Calculated properties

- orthorhombic lanthanum yttrium arsenide La₃YAs₄ [Cmmm, no. 65]: r²SCAN+rVV10 modulus of rigidity (G) 47.2 GPa, E 117 GPa, Poisson's ratio 0.24, mass per unit volume 5.93 g/cm3, bulk modulus of elasticity 74.1 GPa, universal anisotropy factor AU 0.71
- monoclinic MnSb₂S₄ [C2/m, no. 12]: r²SCAN+rVV10 modulus of rigidity (G) 11.6 GPa, E 30.8 GPa, Poisson's ratio 0.32, mass per unit volume 4.31 g/cm3, bulk modulus of elasticity 24.3 GPa, universal anisotropy factor AU 12; vs expt.: MnSb2S4 (Pnma): density = 4.512 g/cm³ (single crystal, 295 K, X-ray density, single-crystal X-ray diffraction)
- hexagonal ErMgPd intermetallic [P6̄2m, no. 189]: r²SCAN modulus of rigidity (G) 20.3 GPa, E 56.0 GPa, Poisson's ratio 0.38, mass per unit volume 7.85 g/cm3, bulk modulus of elasticity 79.7 GPa, universal anisotropy factor AU 0.22
- tetragonal Y₄Rh₂IrCu intermetallic [P4/mmm, no. 123]: r²SCAN modulus of rigidity (G) 34.2 GPa, E 92.8 GPa, Poisson's ratio 0.36, mass per unit volume 8.42 g/cm3, bulk modulus of elasticity 109 GPa, universal anisotropy factor AU 0.19
- Mn4GaAl [P-1]: r²SCAN modulus of rigidity (G) 56.2 GPa, E 138 GPa, Poisson's ratio 0.23, mass per unit volume 6.09 g/cm3, bulk modulus of elasticity 84.0 GPa, universal anisotropy factor AU 2.5
- rhombohedral CaPd₄Zn₂Al intermetallic [R3̄m, no. 166]: r²SCAN modulus of rigidity (G) 23.7 GPa, E 64.7 GPa, Poisson's ratio 0.36, mass per unit volume 7.85 g/cm3, bulk modulus of elasticity 63.4 GPa, universal anisotropy factor AU 5.1
- tetragonal MnFeAl₂ intermetallic [I4/mmm, no. 139]: r²SCAN modulus of rigidity (G) 70.6 GPa, E 177 GPa, Poisson's ratio 0.25, mass per unit volume 5.11 g/cm3, bulk modulus of elasticity 119 GPa, universal anisotropy factor AU 2.9
- rhombohedral calcium bismuth oxide CaBi₃O₆ [R3̄, no. 148]: r²SCAN modulus of rigidity (G) 33.6 GPa, E 89.0 GPa, Poisson's ratio 0.32, mass per unit volume 7.90 g/cm3, bulk modulus of elasticity 78.4 GPa, universal anisotropy factor AU 0.79
- NaBa3Ir2O9 [P63/mmc]: r²SCAN modulus of rigidity (G) 33.2 GPa, E 88.8 GPa, Poisson's ratio 0.34, mass per unit volume 7.37 g/cm3, bulk modulus of elasticity 90.9 GPa, universal anisotropy factor AU 1.1
- α-Li₂ZnGeS₄: r²SCAN modulus of rigidity (G) 21.9 GPa, E 56.5 GPa, Poisson's ratio 0.29, mass per unit volume 2.90 g/cm3, bulk modulus of elasticity 45.4 GPa, universal anisotropy factor AU 0.24; vs expt.: Li2ZnGeS4 (α, orthorhombic): density = 2.922 g/cm³ (X-ray density)
- tetragonal V₆MnFe intermetallic [I4/mmm, no. 139]: r²SCAN modulus of rigidity (G) 77.2 GPa, E 191 GPa, Poisson's ratio 0.24, mass per unit volume 6.74 g/cm3, bulk modulus of elasticity 123 GPa, universal anisotropy factor AU 0.24
- monoclinic C₂HAg₂ClN₂S₂ [P2₁/c, no. 14]: r²SCAN+rVV10 modulus of rigidity (G) 6.7 GPa, E 18.5 GPa, Poisson's ratio 0.39, mass per unit volume 3.73 g/cm3, bulk modulus of elasticity 23.8 GPa, universal anisotropy factor AU 5.1